First-principles data

Crystal  System  Functional  Remark  C_Q(¹⁷O) [MHz]
a-InGaZnO4  O atom (bonded to 1 In, 1 Ga and 2 Zn; 3.35 Å from the defect) at interstitial H (charge +1; as a hydroxyl; nearest metals Ga at 2.4 Å, Zn at 2.6 Å, Ga at 2.6 Å, Ga at 3.1 Å and Zn at 3.1 Å)  HSE06 on r²SCAN geometries  such values missed their lab check; a learned potential made the glass  3.07